Computed values

Calculations on the (11-20) surface of TiNi3Al2 (space group P-3m1) (6.1 Å film) with PET-OMat-S (machine-learned potential) yield a γ_surf of 1.64 J/m².
With optB88-vdW, we obtain for the (010) facet of ordered NbAs₀.₅P₀.₅ (space group Imm2) (t_film = 3.4 Å) a conduction band minimum below the vacuum level of 4.98 eV.